formula	space group	functional	result
TaFe2	Fd-3m	r²SCAN	largest atomic moment 2.39 μB; magnetisation 1.20 T; size of the spin polarisation at Fermi level 41 %; lead of parallel spins over the best other order 35 meV per magnetic atom
ordered Ba1.5Sr0.5AlOsO6	Pn-3m	r²SCAN	largest atomic moment 1.30 μB; magnetisation 0.00 T; lead of parallel spins over the best other order -76 meV per magnetic atom